## La2Cu2O5 (lanthanum copper oxide) (space group Pbam)
r²SCAN+U results
lowest optical vibration at Γ: 57 cm⁻¹

## CaBi3O6 (calcium bismuth oxide) (space group R-3)
r2SCAN results
formation energy: -1.56 eV/atom

## Bi4InS7 (space group Cm)
r²SCAN+rVV10, from the Fermi surface results
mean plasma frequency: 2.12 eV

## Zn2SiO4 (space group I-42d), (110) surface
r2SCAN results
ionization energy: 7.94 eV